First-principles data

[PBEsol] ordered W0.75Mo0.25O2, two-dimensional structure: VBM depth below vacuum = 6.46 eV
[PBE] HfS2, two-dimensional structure: VBM depth below vacuum = 6.42 eV
[HSE06@PBE] BiSb3Se3Te3, sheet, +1.2% biaxial strain in its plane (remark: doubtful): VBM depth below vacuum = 5.21 eV
[SCAN] ordered Sn0.5Ge0.5Sb2Te4, two-dimensional structure, +1% biaxial strain in its plane: VBM depth below vacuum = 4.78 eV
[RPBE] CoCl2, two-dimensional structure: VBM depth below vacuum = 6.12 eV
[r²SCAN] ZrSnS4, two-dimensional structure, on the lattice of ZrSnSe4: VBM depth below vacuum = 7.03 eV
[r²SCAN] ordered AlSe0.5S0.5, two-dimensional structure, -1% biaxial strain in its plane: VBM depth below vacuum = 6.25 eV
[HSE06@PBE] CaH4ZnO4, two-dimensional structure: VBM depth below vacuum = 5.95 eV
[HSE06@PBE] ordered Cd0.75Zn0.25Br2, two-dimensional structure: VBM depth below vacuum = 7.79 eV
[PBEsol] AlCl3, two-dimensional structure, +1% biaxial strain in its plane: VBM depth below vacuum = 7.93 eV
[PBE0@PBE] BO2N, two-dimensional structure, -1% uniaxial strain in its plane, at right angles to a shortest lattice vector (remark: doubtful): VBM depth below vacuum = 9.08 eV
[PBEsol+D3(BJ)] SnS2, two-dimensional structure, +3% biaxial strain in its plane: VBM depth below vacuum = 6.87 eV
[HSE06@PBE] CdI2, two-dimensional structure: VBM depth below vacuum = 6.84 eV
[r²SCAN+rVV10] GeSSe, two-dimensional structure (remark: doubtful): VBM depth below vacuum = 5.99 eV
[PBE] CdBrI, two-dimensional structure, -0.8% biaxial strain in its plane (remark: doubtful): VBM depth below vacuum = 6.55 eV
[PW91+U] NiBr2, two-dimensional structure: VBM depth below vacuum = 6.95 eV